Q: What does DFT-HSE06 give for KDySe2 (space group R-3m) (remark: 4f levels left out)?
A: The calculated minimum direct band gap is 3.58 eV and the calculated band gap with SOC is 2.54 eV.

Task: estimate the DFT-HSE06 result for Sb3AsS6 (space group Pmc21).
Answer: calculated minimum direct band gap 1.47 eV

Task: estimate the DFT-HSE06 result for Cu2ReCl6 (space group P21/c).
Answer: calculated minimum direct band gap 2.23 eV and calculated band gap with SOC 2.11 eV

Task: estimate the DFT-HSE06 result for cubic Zn3BeTe4 (space group P-43m).
Answer: calculated minimum direct band gap 2.81 eV and calculated band gap with SOC 2.47 eV